Calculated properties

According to PBEsol, layered hexagonal AlN alloyed with In and Y (16.7% and 16.7% of the cation sublattice, respectively), flat layers imposed (cell and ions relaxed to zero stress, single Al32In8Y8N48 SQS cell) (remark: not checked against measurements) has an energy relative to the wurtzite phase of 221.0 meV per formula unit. At the r²SCAN+rVV10 level, layered hexagonal (held flat) GaN with Cr on 16.7% of the cation sites (stress-free, one quasi-random Ga40Cr8N48 cell) (remark: not checked against measurements) shows an energy relative to the wurtzite phase of 335.7 meV per formula unit. According to r2SCAN, zinc blende Zn0.67Mg0.33O with uncompensated vacancies on 4.17% of the O sites (stress-free, one quasi-random Zn32Mg16O46 cell) (remark: not checked against measurements) has an energy relative to the wurtzite phase of 29.4 meV per formula unit. According to r2SCAN, layered hexagonal GaN alloyed with Li and Ta (8.33% and 8.33% of the cation sublattice, respectively), flat layers imposed (cell and ions relaxed to zero stress, single Ga40Li4Ta4N48 SQS cell) (remark: not checked against measurements) has an energy relative to the wurtzite phase of 271.5 meV per formula unit. At the r2SCAN level, layered hexagonal (held flat) ZnS with Mg on 16.7% of the cation sites (stress-free, one quasi-random Zn40Mg8S48 cell) (remark: not checked against measurements) shows an energy relative to the wurtzite phase of 302.2 meV per formula unit. At the PBEsol level, layered hexagonal phase of ZnO with hafnium on 2.08% of the cation sites and a compensating cation-vacancy concentration of 2.08% of those sites, constrained to stay flat (cell and ions relaxed to zero stress, single Zn46HfO48 SQS cell) (remark: not checked against measurements) shows an energy relative to the wurtzite phase of 90.0 meV per formula unit. At the LDA level, rocksalt-structured ZnO with substitutional Sc (8.33% of cation sites) and charge-compensating cation vacancies (4.17% of cation sites) (cell and ions relaxed to zero stress, single Zn42Sc4O48 SQS cell) (remark: the same calculation in r2SCAN+rVV10 missed its lab check) shows an energy relative to the wurtzite phase of 109.2 meV per formula unit. At the r2SCAN level, Be/Si co-doped rocksalt GaN with 16.7% Be and 16.7% Si on the cation sites (cell and ions relaxed to zero stress, single Ga32Be8Si8N48 SQS cell) (remark: the same calculation in r2SCAN+rVV10 missed its lab check) shows an energy relative to the wurtzite phase of 918.1 meV per formula unit. At the r2SCAN level, sphalerite-structure GaN:(Li,Nb) with 4.17 at.% Li and 4.17 at.% Nb relative to all cations (cell and ions relaxed to zero stress, single Ga44Li2Nb2N48 SQS cell) (remark: not checked against measurements) shows an energy relative to the wurtzite phase of 45.8 meV per formula unit. According to LDA, zinc blende GaN with Be on 16.7% of the cation sites and Ti on 16.7% of the cation sites (stress-free, one quasi-random Ga32Be8Ti8N48 cell) (remark: not checked against measurements) has an energy relative to the wurtzite phase of 2.7 meV per formula unit. At the r2SCAN level, layered hexagonal phase of ZnO with yttrium on 12.5% of the cation sites and a compensating cation-vacancy concentration of 6.25% of those sites, constrained to stay flat (cell and ions relaxed to zero stress, single Zn39Y6O48 SQS cell) (remark: not checked against measurements) shows an energy relative to the wurtzite phase of 121.8 meV per formula unit. At the r2SCAN level, layered hexagonal (held flat) GaN with Mg on 18.8% of the cation sites and compensating vacancies on 6.25% of the N sites (stress-free, one quasi-random Ga39Mg9N45 cell) (remark: not checked against measurements; a structure wasn't relaxed in its final electronic state; a structure has almost no gap, so the k-mesh may be too coarse) shows an energy relative to the wurtzite phase of 329.8 meV per formula unit. According to LDA, layered hexagonal AlN alloyed with In and La (8.33% and 8.33% of the cation sublattice, respectively), flat layers imposed (cell and ions relaxed to zero stress, single Al40In4La4N48 SQS cell) (remark: not checked against measurements) has an energy relative to the wurtzite phase of 271.3 meV per formula unit. At the HSE06 on r²SCAN+rVV10 geometries level, Sr/Hf co-doped rocksalt GaN with 4.17% Sr and 4.17% Hf on the cation sites (cell and ions relaxed to zero stress, single Ga44Sr2Hf2N48 SQS cell) (remark: the same calculation in r2SCAN+rVV10 missed its lab check) shows an energy relative to the wurtzite phase of 826.9 meV per formula unit. At the LDA level, sphalerite-structure AlN:(Li,V) with 8.33 at.% Li and 8.33 at.% V relative to all cations (cell and ions relaxed to zero stress, single Al40Li4V4N48 SQS cell) (remark: not checked against measurements; a structure has almost no gap, so the k-mesh may be too coarse; an electronic state is unsure) shows an energy relative to the wurtzite phase of -7.7 meV per formula unit. At the r2SCAN level, Zn/Ge co-doped rocksalt GaN with 4.17% Zn and 4.17% Ge on the cation sites (cell and ions relaxed to zero stress, single Ga44Zn2Ge2N48 SQS cell) (remark: the same calculation in r2SCAN+rVV10 missed its lab check) shows an energy relative to the wurtzite phase of 930.0 meV per formula unit.